Q: What does hybrid DFT (HSE06) give for an yttrium-on-lutetium substitution in LuPt2Si2 (P4/nmm, no. 129) (1 of 8 replaced)?
A: The density of electronic states g(E) within roughly 0.4 eV on either side of the Fermi level is 0.358 states/eV per atom.

Q: What does DFT-PBEsol give for a neutral vacancy on the phosphorus sublattice in CoPTe (Pmn21, no. 31) (cell size N_atoms = 24)?
A: The density of electronic states g(E) within roughly 0.4 eV on either side of the Fermi level is 0.376 states/eV per atom.

Task: estimate the DFT (r2SCAN) result for a neutral Au vacancy (next to 3 Au, 3 Ga, 3 In and 1 Sn) in Au3InGaSn (P21/m) (24-atom cell).
Answer: density of electronic states g(E) within roughly 0.4 eV on either side of the Fermi level 0.339 states/eV per atom

Q: What does r2SCAN+rVV10 give for Mo3ScCo8 (P-1) (middle pair)?
A: The density of electronic states g(E) within roughly 0.4 eV on either side of the Fermi level is 0.980 states/eV per atom.